First-principles data

r²SCAN run on rutile ruthenium dioxide, T = 600 K finished: 50% thermal conductivity accumulation frequency = 103 cm⁻¹, 90% thermal conductivity accumulation frequency = 254 cm⁻¹
r²SCAN+rVV10 run on bismuth (Bi) [C2/m] (remark: has imaginary modes) finished: minimum phonon frequency (negative if imaginary) = -37 cm⁻¹, upper limit of the phonon spectrum = 103 cm⁻¹